MoW3S2Se6 [P3m1], +1.6% biaxial strain in the (0001) plane
functional: GLLB-SC
hole mass (harmonic mean over directions): 0.985 m_e

Sc2Cu2S3Se [C2], at 1.5 GPa
functional: GGA-PBEsol
hole mass (harmonic mean over directions): 1.476 m_e

AlLuSc2O6 [P-6m2], +3% uniaxial strain along [0001]
functional: GGA-PBEsol
remark: doubtful
hole mass (harmonic mean over directions): 1.061 m_e

SnHfS4 [P3m1], +0.75% shear strain between [1-100] and [11-20]
functional: GLLB-SC
remark: doubtful
hole mass (harmonic mean over directions): 0.472 m_e

InGaAl2Sb4 [P-42m]
functional: GGA-PBEsol
hole mass (harmonic mean over directions): 0.092 m_e

Sn2HfSiO8 [Cmm2], -0.75% uniaxial strain along [010]
functional: GGA-PBEsol
hole mass (harmonic mean over directions): 1.618 m_e
energy relative to the unstrained cell: 0.995 meV/atom
uniaxial stress, positive in tension: -3.440 GPa

GeSi3O8 [Cmmm], +2.4% biaxial strain in the (001) plane, other dimensions held
functional: GGA-PBE
hole mass (harmonic mean over directions): 1.411 m_e

Al3PAsSb [Imm2]
functional: GGA-PBE
hole mass (harmonic mean over directions): 0.235 m_e
shear modulus (Hill average): 37.11 GPa
Young's modulus (Hill average): 93.41 GPa
Poisson's ratio (Hill average): 0.258
Vickers hardness (empirical estimate): 5.604 GPa

ZnCdMgTe3 [P3m1]
functional: PBE+D3(BJ)
hole mass (harmonic mean over directions): 0.232 m_e

Mg7CdS6Te2 [P3m1]
functional: DFT-LDA
hole mass (harmonic mean over directions): 0.454 m_e

CdCO3 [Pnma], on the lattice of SrCO3
functional: GGA-PBE
remark: doubtful
hole mass (harmonic mean over directions): 3.479 m_e

In4HgMgS8 [F-43m], +3% biaxial strain in the (110) plane
functional: GGA-PBEsol
hole mass (harmonic mean over directions): 0.943 m_e
energy relative to the unstrained cell: 14.48 meV/atom
mean in-plane stress, positive in tension: 3.365 GPa

LaNaOS [P4/nmm]
functional: MS2
remark: doubtful
hole mass (harmonic mean over directions): 0.853 m_e

Al2Ga2PAs3 [P-4m2], -0.5% biaxial strain in the (001) plane
functional: GGA-PBEsol
hole mass (harmonic mean over directions): 0.192 m_e
energy relative to the unstrained cell: 0.402 meV/atom
mean in-plane stress, positive in tension: -0.589 GPa

AlGa5P4As2 [P3m1], +1.6% uniaxial strain along [11-20], other dimensions held
functional: GGA-PBE
hole mass (harmonic mean over directions): 0.160 m_e
energy relative to the unstrained cell: 2.088 meV/atom
uniaxial stress, positive in tension: 1.970 GPa

VNiSbO6 [Cc]
functional: GGA-PBEsol
remark: not the ground state; doubtful: the gap is so narrow that the bands may be inverted
hole mass (harmonic mean over directions): 3.172 m_e

calcium titanate (CaTiO3) [R-3]
functional: GGA-PBEsol
remark: doubtful
hole mass (harmonic mean over directions): 2.087 m_e

Ga2BP3 [Imm2], at 20 GPa
functional: r²SCAN
hole mass (harmonic mean over directions): 0.253 m_e

CaSnPbCl6 [P312], -2.4% biaxial strain in the (0001) plane
functional: revTPSS
hole mass (harmonic mean over directions): 0.906 m_e

GeBi3SbTe7 [P3m1]
functional: GGA-PBEsol
hole mass (harmonic mean over directions): 0.065 m_e

MoSeTe [P6_3mc]
functional: DFT-LDA
hole mass (harmonic mean over directions): 1.018 m_e

NbTaY2O8 [P2], -1.5% uniaxial strain along [010]
functional: GGA-PBE
hole mass (harmonic mean over directions): 1.820 m_e
energy relative to the unstrained cell: 1.284 meV/atom
uniaxial stress, positive in tension: -2.086 GPa

ZrSn2SiO6 [Amm2]
functional: r2SCAN+rVV10
hole mass (harmonic mean over directions): 0.471 m_e

InAl2YN4 [Cmmm]
functional: GGA-PBEsol
remark: doubtful
hole mass (harmonic mean over directions): 0.583 m_e

ZrAl2CaO6 [R32]
functional: GGA-PBE
hole mass (harmonic mean over directions): 0.992 m_e

rhombohedral KNbO3 [R3m], +1% uniaxial strain along [11-20]
functional: GGA-PBEsol
remark: doubtful
hole mass (harmonic mean over directions): 1.641 m_e

SnTiBiLiO6 [R3], +2.25% uniaxial strain along [11-20]
functional: GGA-PBE
remark: doubtful
hole mass (harmonic mean over directions): 2.447 m_e

SnSiO4 [P2_1]
functional: r²SCAN
remark: doubtful
hole mass (harmonic mean over directions): 5.334 m_e

Li2HCl [P4/mbm]
functional: WC
hole mass (harmonic mean over directions): 0.712 m_e

zeta-niobium pentoxide
functional: GGA-PBEsol
hole mass (harmonic mean over directions): 3.349 m_e

AuAlAsCl [R3m]
functional: SCAN
hole mass (harmonic mean over directions): 0.367 m_e

rosiaite (lead metaantimonate)
functional: GLLB-SC
hole mass (harmonic mean over directions): 0.761 m_e